Calculated properties

- AuGe6P6 in C2/m: r2SCAN mass per unit volume 4.71 g/cm^3, energy relative to competing phases 80 meV per atom, cohesion energy 3.59 eV per atom, DOS at the Fermi level 0.28 per eV per atom
- F3O3TcZn in Pmn21: r2SCAN+rVV10 mass per unit volume 3.90 g/cm^3, energy relative to competing phases 38 meV per atom, cohesion energy 4.39 eV per atom
- BBiO5Te in P-1: r2SCAN mass per unit volume 5.98 g/cm^3, energy relative to competing phases 135 meV per atom, cohesion energy 4.64 eV per atom
- AlBa2BiO6 in P21/m: r2SCAN mass per unit volume 5.72 g/cm^3, energy relative to competing phases 108 meV per atom, cohesion energy 5.07 eV per atom
- Pt2In2O7 in Fd-3m: r2SCAN+U mass per unit volume 9.74 g/cm^3, energy relative to competing phases -113 meV per atom
- AlFeO11Si4 in P1: r2SCAN+U mass per unit volume 2.68 g/cm^3, energy relative to competing phases 57 meV per atom
- Ba5Nb5O14 in P2/m: r2SCAN mass per unit volume 6.63 g/cm^3, energy relative to competing phases 67 meV per atom, cohesion energy 6.38 eV per atom, DOS at the Fermi level 0.17 per eV per atom
- Cr2O6Pd in P42/mnm: r2SCAN mass per unit volume 5.79 g/cm^3, cohesion energy 4.72 eV per atom, DOS at the Fermi level 0.042 per eV per atom
- CsCu12Ni4Sb2Si14Tb7 in P4/mmm: r2SCAN mass per unit volume 7.11 g/cm^3, energy relative to competing phases 14 meV per atom, DOS at the Fermi level 0.27 per eV per atom
- MoN2Ti in P63/mmc: r2SCAN mass per unit volume 7.27 g/cm^3, cohesion energy 6.09 eV per atom, DOS at the Fermi level 0.434 per eV per atom
- Mo3O15W2 in P21, spin-restricted: r2SCAN+U+rVV10 mass per unit volume 5.61 g/cm^3
- Hf7O16Ti in P1: r2SCAN mass per unit volume 9.78 g/cm^3, energy relative to competing phases 38 meV per atom, cohesion energy 7.65 eV per atom
- InLaO6SiSr in R3: r2SCAN mass per unit volume 6.53 g/cm^3, energy relative to competing phases 146 meV per atom, cohesion energy 5.91 eV per atom
- N2PoTh2 in I4/mmm: r2SCAN mass per unit volume 10.18 g/cm^3, energy relative to competing phases -370 meV per atom, cohesion energy 6.70 eV per atom
- Al11As27Cd8Sn8 in I-4m2: r2SCAN+rVV10 mass per unit volume 4.98 g/cm^3, cohesion energy 3.31 eV per atom, DOS at the Fermi level 0.01 per eV per atom
- Pd3Ga7 in Im-3m: r2SCAN mass per unit volume 7.92 g/cm^3, energy relative to competing phases -14 meV per atom, cohesion energy 3.64 eV per atom, DOS at the Fermi level 0.20 per eV per atom
- CsTa2S4 in Pmmn: r2SCAN mass per unit volume 6.00 g/cm^3, energy relative to competing phases -32 meV per atom, cohesion energy 5.48 eV per atom, DOS at the Fermi level 0.32 per eV per atom
- Ag2Ga6Ti3Zn in P4/mmm: r2SCAN+rVV10 mass per unit volume 7.58 g/cm^3, energy relative to competing phases 59 meV per atom, cohesion energy 3.75 eV per atom, DOS at the Fermi level 0.41 per eV per atom
- Co4Ga6K in Cmmm: r2SCAN mass per unit volume 6.11 g/cm^3, energy relative to competing phases 148 meV per atom, cohesion energy 3.40 eV per atom, DOS at the Fermi level 0.41 per eV per atom
- BaSrSi3O8 in P21/c: r2SCAN mass per unit volume 3.66 g/cm^3, energy relative to competing phases 50 meV per atom, cohesion energy 6.28 eV per atom
- TiRu3Ge2 in P-3m1: r2SCAN mass per unit volume 10.01 g/cm^3, cohesion energy 5.79 eV per atom, DOS at the Fermi level 0.078 per eV per atom
- Al2Re2Ta2W3 in I4/mmm: r2SCAN+rVV10 mass per unit volume 15.92 g/cm^3, cohesion energy 7.55 eV per atom, DOS at the Fermi level 0.323 per eV per atom
- SrCu2GeSe4 in Ama2: r2SCAN mass per unit volume 5.24 g/cm^3, energy relative to competing phases 12 meV per atom, cohesion energy 3.76 eV per atom [measured: density = 5.279 g/cm³ (orthorhombic, single crystal, from X-ray cell)]
- LaN4Y3 in Pmn21: r2SCAN mass per unit volume 5.24 g/cm^3, energy relative to competing phases 123 meV per atom, cohesion energy 6.16 eV per atom
- B2Pd5 in C2/c: PBEsol mass per unit volume 10.82 g/cm^3, energy relative to competing phases -5 meV per atom, DOS at the Fermi level 0.33 per eV per atom [measured: density = 10.684 g/cm³ (X-ray)]
- PtHg in P4/mmm: r2SCAN-L mass per unit volume 18.09 g/cm^3, DOS at the Fermi level 0.25 per eV per atom
- InO4Te2Ti5 in P4/mmm: r2SCAN mass per unit volume 5.49 g/cm^3, energy relative to competing phases 64 meV per atom, cohesion energy 5.51 eV per atom, DOS at the Fermi level 0.52 per eV per atom
- Ag2HgS4Si in I-42m: r2SCAN mass per unit volume 5.31 g/cm^3, energy relative to competing phases 11 meV per atom, cohesion energy 3.24 eV per atom
- B9Mg2V4 in Cmcm: r2SCAN mass per unit volume 4.39 g/cm^3, energy relative to competing phases 119 meV per atom, cohesion energy 5.71 eV per atom, DOS at the Fermi level 0.31 per eV per atom
- Ru3V in P21/m: r2SCAN mass per unit volume 10.88 g/cm^3, energy relative to competing phases 95 meV per atom, cohesion energy 5.98 eV per atom, DOS at the Fermi level 0.82 per eV per atom
- Al20SrTi2 in Fd-3m: r2SCAN mass per unit volume 3.04 g/cm^3, energy relative to competing phases 16 meV per atom, cohesion energy 3.80 eV per atom, DOS at the Fermi level 0.30 per eV per atom
- Bi6Cs2Pb5Ti9 in R-3m: r2SCAN+rVV10 mass per unit volume 8.36 g/cm^3, energy relative to competing phases 11 meV per atom, cohesion energy 3.78 eV per atom, DOS at the Fermi level 0.51 per eV per atom